First-principles data

Calculations on hexagonal ScMn6Sn6 (P6/mmm, #191) with DFT-r2SCAN yield a density of 7.41 g/cm³, an energy above competing phases of 3 meV/atom and a states at Fermi level of 0.54 per eV per atom.
Calculations on tetragonal Ni6SiB (P4/mmm, #123) with r²SCAN+DMFT at 600 K with a fixed double counting yield a magnetic ions' share of the states at the poorer edge of the gap by DMFT, taken as 0 if there is no gap or a wide band sets it of 0.00 %.